With DFT-r2SCAN, we obtain for monoclinic Ta5Au (space group C2/m) a mean distance from the Au site to its 8 nearest neighbours of 2.878 Å.